Simulation summary

crystal, space group, functional, remark, net magnetization [Bohr magnetons per atom]
V₁₃O₁₆, #217, r2SCAN meta-GGA, -, 0.00
Tc3C2, Cmcm, r2SCAN meta-GGA, -, 0.00
Mo₃Sr₈BaO₁₈, #1, r2SCAN meta-GGA, -, 0.00
CsNa4LiLu8Y2O18, C2/m, r2SCAN meta-GGA, -, 0.00
Tl₁₃Sb₅O₂, #2, r2SCAN meta-GGA, -, 0.00
CuBe11Se12, Fdd2, r²SCANh, the magnetic order is undecided, 0.04
NbSiBi, #129, r2SCAN meta-GGA, -, 0.00
ZnNi₂Mg₅Sb₂Te₄, #160, r²SCAN+rVV10, -, 0.00
Ti₂La₂Si₂O₁₁, #12, r2SCAN meta-GGA, -, 0.00
Y₆N₇, #8, r2SCAN meta-GGA, the magnetic order is undecided, 0.07
LiScZr15O31, P1, r2SCAN meta-GGA, -, 0.00
Al₂BiSe₄, #126, r²SCAN+rVV10, -, 0.00
ordered Ga₀.₂₅Al₀.₇₅N, #31, r2SCAN meta-GGA, -, 0.00
Fe₈VO₂₈P₇, #1, r²SCAN+U, -, 0.00
GaMg₄AgY₃K₃Se₃S₉, #1, r2SCAN meta-GGA, -, 0.00
In₃Sc₅Ba₂O₂, #139, r2SCAN meta-GGA, -, 0.00
NO₂PF₆, #65, HSE06+D3, -, 0.00
AlLa₃O, #221, r²SCAN+rVV10, -, 0.00
Pb₄TlCs₃O₆, #11, HSE06 hybrid DFT, -, 0.00
Pd₂SrAs₂, #139, r2SCAN meta-GGA, -, 0.00
NaMg16Zn15HTe31, Cm, HSEsol, -, 0.00
Au₆CuCa₃Ge₄, #44, r2SCAN meta-GGA, -, 0.00
Cr₄PaC₄, #87, r2SCAN meta-GGA, -, 0.00
Ga₁₈La₆Ca₆GeO₆S₃₅, #1, HSE06 hybrid DFT, -, 0.00
Co₅Ni₁₈O₂₄, #164, r²SCAN+U, the magnetic order is undecided, 0.02
Zr₆ON₆, #160, r2SCAN meta-GGA, -, 0.00
Ta2Mo2O11, C2/m, r²SCAN+rVV10, -, 0.00
Al₄Ni₃Co, #229, r2SCAN meta-GGA, -, 0.19
sodalite-type Al₆Ca₄O₁₂S, #217, r2SCAN meta-GGA, -, 0.00
CsTi3O6, Cm, r2SCAN meta-GGA, the magnetic order is undecided, 0.10
Ta2NbCo3Si3, Imm2, r2SCAN meta-GGA, -, 0.00
AlBPN, #160, r²SCAN+rVV10, -, 0.00